Formula, Symmetry, Case, Functional, Remark, Result, experiment
ScHf2ZrN4, "P2/m, monoclinic", "S atom occupying a N lattice site (next to 3 Hf, 1 Sc and 2 Zr), substituted fraction x = 1/16", r2SCAN-L, -, DOS near E_F (about ±0.4 eV) 0.292 states/eV per atom, -
ZrCu2Ga, P63/mmc, "Hf substituting for Zr, 1 in 8", BEEF-vdW, -, DOS near E_F (about ±0.4 eV) 0.448 states/eV per atom, -
Au5BiS4, "P-1, triclinic", "(100) facet, 12.1 Å thick film", r2SCAN meta-GGA, -, surface energy γ 0.26 J m-2, -
Au2Al, -, "thin (110)-oriented layer, thickness t ≈ 8 Å", r2SCAN meta-GGA, -, DOS near E_F (about ±0.2 eV) 0.332 states/eV per atom, -
HfPd2In, "P4/mmm, tetragonal", "(110) facet, 4.7 Å thick film", PBEsol+DMFT, -, computed band gap E_g 0.00 eV, "bulk HfPd2In (Heusler, Fm-3m): band gap = 0 eV (a metal, no gap)"
WMoCr, "P4/nmm, tetragonal", "(100) facet, 9.1 Å thick film", HSE12s+SOC, -, DOS near E_F (about ±0.2 eV) 0.543 states/eV per atom, -
MgIn5Se8, I-4m2, "neutral N interstitial, 28-atom cell, from the pure elements", SOGGA11, doubtful: it includes the strain energy of another functional's geometry, formation energy E_f 2.24 eV, -
HgZn2S2Se, "R3m, rhombohedral", "neutral interstitial S, 24-atom cell, chemical potentials of the pure elements", r2SCAN meta-GGA, -, formation energy E_f 3.24 eV, -
PbGeGa2F10, "C2, monoclinic", -, DFT (PBEsol), doubtful, directional harmonic mean hole mass ⟨1/m_h*⟩⁻¹ 5.215 m_0, -
AgP2BiSe6, "R-3, rhombohedral", "2D slab, number of layers: 2", HSE06@PBE, -, electron affinity (EA) 3.71 eV, -
Pt2AuSn4, R-3m, "In substituting for Sn (6-fold site), 1 in 16", DFT (PBEsol), -, DOS near E_F (about ±0.4 eV) 0.338 states/eV per atom, -
ScInGe2O7, "C2, monoclinic", "Ca atom occupying a Sc lattice site, substituted fraction x = 1/4", r2SCAN meta-GGA, -, net spin magnetization integrated over the cell 1 μ_B; largest local spin magnetic moment μ_spin 0.194 μ_B, -
HfPt5Pb2, I4/mmm, -, rSCAN, doubtful: it includes the strain energy of another functional's geometry, E_f -0.31 eV/atom, -
SiSSe, "P2_1/c, monoclinic", "2D slab, number of layers: 3", r2SCAN+D3(BJ), -, computed band gap E_g 3.17 eV, -
nickel perrhenate (NiRe2O8), "P-3m1, trigonal", "2D slab, number of layers: 2", r2SCAN+rVV10, -, cleaving energy 0.49 J m-2, -
Fr4K2I3Cl3, "P-3m1, trigonal", -, PET-MAD-S 1.6 (machine-learned potential), -, bulk modulus B_0 13 GPa, -
PtNi3Al4, "I4/mmm, tetragonal", -, DFT (PBEsol), -, elastic modulus C33 217.6 GPa; elastic modulus C44 116.0 GPa; ν (Hill average) 0.340; longitudinal sound speed in the polycrystalline material 5.761 km s⁻¹; polycrystalline transverse sound velocity 2.839 km s⁻¹; elastic Debye temperature θ_D 409.7 K, -
FrNa2P, "Pmmn, orthorhombic", -, HISS, -, computed largest energy gap near the Fermi level 0.887 eV; computed E_LUMO − E_HOMO 0.887 eV, -
Nb2In5, "P4/mbm, tetragonal", -, HSE12s+SOC, -, DOS near E_F (about ±0.4 eV) 0.355 states/eV per atom, -
ScInO, "R-3m, rhombohedral", "(10-11) facet, 5.9 Å thick film", r2SCAN meta-GGA, -, mean NN distance 2.283 angstrom; slab thickness d between the centres of the outermost atoms 4.325 angstrom; smallest interatomic separation 2.022 angstrom, -
Sr2NiCu, "R3m, rhombohedral", "(11-20) facet, 4.2 Å thick film", r2SCAN+rVV10, -, surface energy γ 0.80 J m-2, -
CsK2HSe2O8, Cm, -, r2SCAN meta-GGA, -, atomic volume 17.1 Å3/atom, -
Mg2Cd4S3Se3, "P3m1, trigonal", "Te atom occupying a Se lattice site (next to 4 Cd), substituted fraction x = 1/12", r2SCAN meta-GGA, -, unit cell dimension a 4.220 angstrom; c 20.58 angstrom; average distance from the dopant site to its 4 nearest neighbors 2.764 angstrom; volumetric strain based on volume per atom 0.909 %, -
BaPt4Si4, I4/m, "(100) surface, 4.2 Å film", r2SCAN+SOC, doubtful: it includes the strain energy of another functional's geometry, surface energy γ 1.18 J m-2, -